First-principles data

DD-PBE0 on HSE06 geometries gives In substituting for Si in 4H-silicon carbide (space group P63mc) (4H polytype, charge 0, spin 1/2, on the hexagonal site of Si, about C1 symmetry, nucleus: C with 4 Si at 1.89 to 1.90 Å, 2.89 Å from the atom with the most spin) an isotropic ¹³C hyperfine coupling a of 9.11 MHz, an axial ¹³C hyperfine coupling b (A∥ = a + 2b) of 10.9 MHz and a net spin on the atom (in its Voronoi cell) of 0.096 electrons.